Simulation summary

According to optB88-vdW//r2SCAN+rVV10, the reaction [C6H6N]* + ZnEt2 → Et* + [C6H6N]ZnEt (ZnEt2 = diethylzinc) at a full inhibitor layer of aniline (bound by aniline + OH* → C6H6N* + H2O; 4.2 per nm²), less one molecule per cell, on amorphous HfO2 with 6.7 OH per nm² (1.19 nm² cell) (remark: not checked against measurements; one patch of a glass that a learned potential made) has a reaction energy before product desorption, relative to the separated reactants of 0.23 eV and an E(separated products) − E(separated reactants) of 1.31 eV.
At the transition-state theory on optB88-vdW//r2SCAN+rVV10 level, (1,3-cyclohexadiene)(p-cymene)ruthenium adsorbed on a full inhibitor layer of acetic acid (bound by AcOH → C2H3O2* + ½ H2; 5.6 per nm²) on clean TiN (100) facet (1.78 nm² cell, gas at 10 Pa) (remark: not checked against measurements; with estimated vibrations) shows a log10 of the fractional coverage of physisorbed or chemisorbed intact molecules in equilibrium with the gas at 250 °C, not counting reactions of -7.9.
At the rev-vdW-DF2//r2SCAN+rVV10 level, the reaction RuO4 → RuO4 (which only trades O with the surface, and is left with no bond to it) on α-cristobalite SiO2(101) surface with 4.9 Cl atoms per nm² (1.63 nm² cell) (remark: not checked against measurements; a product has no bond to the surface, and might desorb; other bonds change too) shows a reaction energy before product desorption, relative to the separated reactants of -0.25 eV.
According to r2SCAN+rVV10, MoCl5 adsorbed on a full inhibitor layer of aniline (bound by aniline → C6H6N* + ½ H2; 3.3 per nm²), less one molecule per cell, on bare Ru(10-10) surface (0.92 nm² cell) (remark: r2SCAN+rVV10's magnetism here may be an artefact) has a closest Cl···H contact, Cl of the molecule to H of an inhibitor of 2.44 Å, a closest Cl···Ru contact, Cl of the molecule to Ru of the surface of 2.44 Å, a Mo height of the precursor above the pristine layer's top heavy atom of 1.9 Å and a sum of the Bader net atomic charges over the adsorbed molecule of -0.93 e.